Formula & Space group & System & Theory & Remark & Result \\
\hline
HfZrO4 & Pc & Mg on Hf's site next to a vacancy of O, on the O site with 2 Hf + 1 Zr neighbours at a mean 2.11 Å, net spin 1 μB at charge +1 and 0 μB at charge 0 & hybrid DFT (HSE06) & one charge is never the lowest (negative U) & mass-weighted atomic displacement between the relaxed +1 and 0 charge states 2.75 amu^½ Å; maximum ionic displacement between the +1 and 0 charge states 0.18 Å \\
amorphous Ga-Zn mixed oxide with a molar Ga-to-Zn ratio of 1:5 & - & O atom (neighbours Zn at 1.91 Å (which has 4 O), Zn at 1.97 Å (4 O), Zn at 1.99 Å (4 O), Zn at 2.05 Å (5 O)), pristine, quenched model 1, 1 eV broadening, energies calibrated against the measured ZnO peak & LAK with a full core hole on r²SCAN geometries & not checked against measurements; a learned potential made the glass & O K-edge absorption cross section at the 1st of 2 peaks 0.84 Mb; O K-edge XAS peak cross-section (peak 2 of 2) 1.19 Mb \\
unsupported 3-cation-layer ZrO$_2$ (-111) slab cleaved from the monoclinic P21/c phase & - & each surface carrying 4 added H$_2$O per 44 Å² & HSE06 on r²SCAN+rVV10 geometries & this method missed its lab check; some molecules are loosely bound and turn easily; sensitive to the arrangement of H; the k-mesh can miss a band edge & bulk-based ionization potential (IP) of the surface with higher E$_{vac}$ 6.34 eV \\
substitutional Ta on a top-layer Ti site of the Si/Ti-terminated C54 TiSi$_2$(131) surface & - & axes chosen so that a < b < c & rev-vdW-DF2 & - & Ta height above the topmost atoms of the clean surface -0.12 Å; off-site relaxation distance of tantalum 0.08 Å; shortest Ta–Si distance 2.55 Å; shortest Ta–Ti distance 3.02 Å; atoms-in-molecules (AIM) charge of tantalum 0.70 e; maximum displacement of the host atoms 0.06 Å \\
bare (100)-oriented silicon surface with asymmetric dimers in a primitive (2×2) pattern & - & C atom (bonded to 3 H and N; one of 4 alike) of intact adsorbed Zr(NEtMe)4, coverage 0.42 × 10¹⁴ cm⁻² & PBEsol ΔSCF on r²SCAN+rVV10 geometries & its lab check passed, but had no case like this; partly dissociated, with a bond stretched by over 18% & binding energy E$_b$ of the carbon 1s level with respect to the vacuum level of the surface without adsorbates (calibrated to one measured line) 290.83 eV \\
bare hexagonal-structure La$_2$O$_3$(0001) slab & - & band of the symmetric N-C stretch of CH3 bonded to N (one mode per cell) at the reacting site after the step SiMe3(NMe2) → SiMe3* + NMe2*, 1.2 nm² per periodic cell & DFT (PBEsol) & such values missed their lab check in r2SCAN+rVV10; the product may have lower forms & harmonic vibrational wavenumber ν̃ 910 cm-1 \\
clean iridium (111) surface & - & ordered monolayer of the phosphonic acid C12H11O3P (R-PO(OH)2 → RPO3H* + ½ H2, R = biphenyl-4-yl), 3.93 molecules per square nanometre, with 2 in the computational cell & optB88-vdW on rev-vdW-DF2 geometries & this kind of calculation missed its lab check; such changes were mostly too negative; noisy by about 0.05 eV & work function change upon coating -2.10 eV \\
Cu(dmap)2 adsorbed on Al-terminated θ-CuAl2(001) precovered with 1.6 dmap per nm² & - & 1.83 nm² cell, dmap: 1-dimethylamino-2-propoxide & RPBE//rev-vdW-DF2 & the same calculation in rev-vdW-DF2 missed its lab check on clean surfaces; the layer rearranges into a higher form than its reference, and a lower one may exist; a bond is so stretched that an adsorbate may be little more than its pieces; the clean surface was searched harder than the layer; it binds differently on the clean surface & weakening of adsorption relative to the clean surface (positive if weaker) 1.61 eV \\